DFT results

| crystal | functional | remark | minimum energy thermochemically required for the reaction at 0 K [eV] |
|---|---|---|---|
| electron-impact ion-pair formation of Mn⁺ and H⁻ from gas-phase MnH | PBE0-D3(BJ)//ωB97X-D3(BJ) | not checked against measurements; a ground state's spin is unsure | 8.29 |
| Cl⁻ production by DEA to gas-phase CF<sub>3</sub>Cl with CF<sub>3</sub> as the neutral fragment | r2SCAN-D4//ωB97X-D3(BJ) | not checked against measurements | 0.01 |
| the gas-phase dissociative electron attachment e⁻ + SiH2(OSiMe3) → SiH(OSiMe3)⁻ + H | PBE0-D3(BJ)//ωB97X-D3(BJ) | not checked against measurements | 1.86 |
| gas-phase dissociative ionization e⁻ + InH2(NHMe) → InH2⁺ + NHMe + 2 e⁻ | ωB97M-V//ωB97X-D3(BJ) | not checked against measurements | 9.62 |
| the gas-phase dissociative ionization e⁻ + MnMe(CO)2 → Mn(CO)2⁺ + CH3 + 2 e⁻ | ωB97M-V//ωB97X-D3(BJ) | not checked against measurements | 8.61 |
| gas-phase dissociative electron attachment e⁻ + AsH2Et → AsH2⁻ + C2H5 | B2GP-PLYP-D3(BJ)//ωB97X-D3(BJ) | not checked against measurements | 1.38 |
| the gas-phase dissociative ionization e⁻ + Fe(C2H4)(CO)3 → Fe(CO)3 + C2H4⁺ + 2 e⁻ | ωB97M-V//ωB97X-D3(BJ) | not checked against measurements; a ground state's spin is unsure | 11.35 |
| gas-phase dissociative ionization e⁻ + Sn(OtBu)4 → Sn(OtBu)3 + OtBu⁺ (rearranged) + 2 e⁻ | B2GP-PLYP-D3(BJ)//ωB97X-D3(BJ) | not checked against measurements | 9.25 |
| the gas-phase dissociative electron attachment e⁻ + Si(OH)(OEt)3 → Si(OH)(OEt)2 + OEt⁻ | r2SCAN-D4//ωB97X-D3(BJ) | not checked against measurements | 3.45 |
| gas-phase dissociative ionization e⁻ + Hf(NMe2)3(OEt) → Hf(NMe2)3 + OEt⁺ (rearranged) + 2 e⁻ | PBE0-D3(BJ)//ωB97X-D3(BJ) | not checked against measurements | 11.44 |
| gas-phase dissociative electron attachment e⁻ + SiH3(OiPr) → SiH3 + OiPr⁻ | ωB97M-V//ωB97X-D3(BJ) | not checked against measurements | 3.03 |
| gas-phase ion-pair formation e⁻ + BCl3(NMe3) → BCl3⁻ + NMe3⁺ + e⁻ | PBE0-D3(BJ)//ωB97X-D3(BJ) | not checked against measurements | 8.27 |